With r²SCAN with HSE06 band edges, we obtain for N on Al's site in ScAl7N8 [Cm] (site 2a at 0.51 0 0.01) an ε(2+/0) − E_v of 1.40 eV, an E_c − ε(2+/0) of 3.95 eV, an ε(0/−) − E_v of 2.75 eV, an E_c − ε(0/−) of 2.60 eV, an ε(3−/4−) − E_v of 5.06 eV and an E_c − ε(3−/4−) of 0.29 eV.
With r²SCAN with HSE06 band edges, we obtain for the Nd_Mo defect in β-Mo2NdRbO8 (remark: 4f levels left out) an ε(3+/2+) − E_v of 0.78 eV, an E_c − ε(3+/2+) of 4.35 eV, an ε(2+/+) − E_v of 1.46 eV, an E_c − ε(2+/+) of 3.67 eV, an ε(+/0) − E_v of 1.58 eV and an E_c − ε(+/0) of 3.55 eV.